DFT results

| Compound | Case | Method | Remark | l = 0 component of the spin population in the atom's PAW augmentation sphere [electrons] | p-orbital spin population in the atom's PAW sphere [electrons] | on-site d spin population (PAW sphere) [electrons] |
|---|---|---|---|---|---|---|
| glassy InGaZnO<sub>4</sub> | In atom (neighbours O at 2.13, 2.18, 2.20 and 2.33 Å; nearest metal Zn at 3.07 Å; 2.33 Å from the defect) with the most spin in its sphere at an O vacancy with one H 2.5 Å away (charge 0; as H on metal; the missing O was bonded to 2 In and 2 Zn; the metals nearest to the vacant site are In at 2.3 Å, Zn at 2.4 Å, Zn at 2.4 Å, In at 2.8 Å and Zn at 2.9 Å) | r2SCAN | a learned potential made the glass; it may ionize in a larger cell; this form is never the stable one in HSE06 | 0.161 | 0.026 | 0.007 |
| amorphous In-Ga-Zn oxide (In:Ga:Zn = 1:3:6) | Zn atom (neighbours O at 1.85, 1.93, 1.95 and 2.00 Å; nearest metal Zn at 2.82 Å; 5.89 Å from the defect) at an O vacancy holding one H (charge 0; as H on metal; the missing O was bonded to 1 Ga and 3 Zn; nearest metals Zn at 1.5 Å, Ga at 2.0 Å, Zn at 2.5 Å, Ga at 3.1 Å and Zn at 3.1 Å) | r2SCAN | a learned potential made the glass; this form is never the stable one in HSE06 | 0.002 | 0.003 | 0.002 |